crystal	system	theory	remark	lower limit of the common logarithm of the Ru(0001)-to-Al2O3 uptake-rate ratio at 150 °C	upper limit of log10(R_Ru(0001)/R_Al2O3) for uptake at 150 °C
clean Ru(0001) vs. amorphous Al2O3 with 7.2 OH/nm²	initial uptake of bis(ethylcyclopentadienyl)ruthenium after the inhibitor bis(dimethylamino)dimethylsilane (100 Pa; a layer with a one-molecule gap in each cell wherever it stays), precursor at 10 Pa	transition-state theory on optB88-vdW//r2SCAN+rVV10 (no better than guessing on published processes)	r2SCAN+rVV10 missed its lab check on sticking probabilities; first steps on ideal surfaces, not a film's selectivity; one patch of a glass that a learned potential made; the limits are for a further step that takes 1 s or no time; the slab has a lower form; this approach missed its lab check on selectivity; uptake on Ru(0001) may be too high	0.0	13.7